Q: What does rev-vdW-DF2 give for CHCHC on the (211) surface of iridium?
A: The minimum bond length from adsorbed-species carbon to surface iridium is 2.00 Å, the length of the longest C-C bond within the adsorbed species is 1.45 Å and the d(C–H) in the adsorbate is 1.10 Å.